individual Mn atom on the (110) surface of Mo by DFT-PBEsol (remark: the same calculation in r2SCAN+rVV10 missed its lab check on barriers) → lowest-barrier direction's hop activation energy 0.310 eV
Al at the Ru(0001)/Ta-terminated WC-type TaN(0001) coincidence interface, Γ = 1/1.01 atoms/nm², 16:13 interface supercell, twisted by 13.9°, TaN lattice strained 2.2% and 2.2% by DFT-PBEsol (remark: the same calculation in r2SCAN missed its lab check; an idealized interface, with no sites tried inside the TaN; the conductor would break within itself first) → Rice-Wang change in work of separation per solute atom, solute on the TaN fracture surface (negative if embrittling) 0.46 eV
a (001) superlattice of rock-salt MgO and CaO, 1 and 1 cation planes in turn, stress-free, space group P4/mmm, pseudocubic axes a ≤ b by DFT (LDA) (remark: not checked against measurements) → a-axis lattice constant 4.490 Å, unit cell parameter b 4.490 Å, lattice constant c 4.485 Å, volume per f.u. 22.60 Å^3
a-In–Ga–Zn–O with cation ratio In:Ga:Zn = 4:2:3, Zn atom (neighbours O at 1.87, 1.89 and 2.09 Å; nearest metal Ga at 2.97 Å; 2.06 Å from the defect) at an O vacancy (charge +1; the missing O was bonded to 1 In, 1 Ga and 2 Zn; nearest metals Ga at 1.7 Å, Zn at 2.1 Å, Zn at 2.2 Å, In at 2.4 Å and Zn at 3.5 Å) by HSE06 on r²SCAN geometries (remark: not checked against measurements; a learned potential made the glass; the isotropic part lacks core polarization; this form is never the stable one in HSE06) → isotropic ⁶⁷Zn hyperfine coupling constant 21.7 MHz, principal ⁶⁷Zn hyperfine coupling constant of smallest magnitude 14.8 MHz, ⁶⁷Zn hyperfine principal value (intermediate in magnitude) 20.2 MHz, principal ⁶⁷Zn hyperfine coupling constant of largest magnitude 30.2 MHz
amorphous In-Ga oxide (In:Ga = 1:1), In atom (with a share of the trapped electrons; neighbours O at 2.07, 2.13, 2.20 and 2.22 Å; nearest metal Ga at 2.99 Å; 1.97 Å from the defect) at an O vacancy (charge 0; the missing O was bonded to 3 In; nearest metals In at 1.8 Å, In at 2.0 Å, In at 2.0 Å, Ga at 3.2 Å and In at 3.6 Å) by LAK ΔSCF on r²SCAN geometries (remark: not checked against measurements; a learned potential made the glass) → In 3d binding energy relative to the average for indium in the defect-free film 0.18 eV
nonpolar o-phase (Pbcn) HfO2 (111) film with 3 layers of metal ions and vacuum on both sides, clean slab, indexed to a 4.9 × 5.7 × 5.2 Å bulk cell by r²SCAN on r²SCAN+rVV10 geometries (remark: not checked against measurements; it may have no barrier to the lower form; only metastable) → specific surface energy (mean of both faces) 1.5 J/m², E_rel (reference: bulk monoclinic P21/c) 831.4 meV per cation, absolute difference in E_vac between the top and bottom surfaces 0.00 eV
GaAs (space group F-43m) doped with 3.4×10²⁰ cm⁻³ S occupying 1.56% of the As sublattice, periodically repeated neutral dopants, lattice constants fixed at the undoped r2SCAN values, no SOC by DFT-r2SCAN (remark: not checked against measurements) → energy separation of the L valley from the lowest conduction band minimum in the undoped crystal 0.410 eV, shift of the L-point conduction band valley relative to EC after doping 0.053 eV
the gas-phase dissociative ionization e⁻ + GaMe(CF3) → Ga(CF3) + CH3⁺ + 2 e⁻ by ωB97M-V//ωB97X-D3(BJ) (remark: not checked against measurements) → 0 K thermochemical threshold energy 11.01 eV
bare Cu(111), tricarbonyl(trimethylenemethane)ruthenium adsorbed on a full inhibitor layer of aniline (bound by aniline → C6H6N* + ½ H2; 5.4 per nm²), less one molecule per cell,, 1.48 nm² cell, gas at 10 Pa by transition-state theory on rev-vdW-DF2//r²SCAN+rVV10 (remark: not checked against measurements; with estimated vibrations) → log10 of the equilibrium fractional coverage by the intact molecule at 250 °C, ignoring reactions -10.4
(111)-oriented TiN with O on every N site of the next growth layer and H attached to one of every three such O atoms, N atom (in C7H18NSi, which has no bond to the surface; bonded to H, 2 C and Si; donating an H bond to O) of reacted trimethyl(pyrrolidino)silane (turned into C7H18NSi (with H from the slab, with no bond to the surface)), θ = 1.08 nm⁻² by r²SCAN ΔSCF on r²SCAN+rVV10 geometries (remark: not checked against measurements; an idealized termination; other products may be lower) → initial-state part of the N 1s shift (relative to N bonded to 2 C and Si in gaseous SiMe3(NC4H8), after adding the adsorbate-free surface's work function) 3.37 eV
one Ir atom on free-standing monolayer 1H-MoS2 with one Mo vacancy, at its deepest site by r²SCAN+rVV10 → normal distance to the central plane of the 2D layer 0.00 Å, net Bader charge of Ir 0.42 e, m_Hirshfeld(Ir) 0.18 μB, total magnetic moment 1 μB, shortest Ir–S distance d_min 2.34 Å, shortest Ir–Mo distance d_min 2.94 Å
alpha-Si3N4, barium incorporated on the silicon sublattice (BaSi), at the 6c position, 4 × N at ⟨d⟩ = 1.74 Å, under the growth limit most favourable to the dopant (Δμ_Ba = -2.52 eV, Δμ_Si = -1.6 eV, zero = pure element) by r²SCAN with HSE06 band edges (remark: not converged with the cell's size; not checked against measurements) → formation energy (charge 0, Fermi level at VBM) 7.03 eV, formation energy (charge -2, Fermi level at VBM) 12.52 eV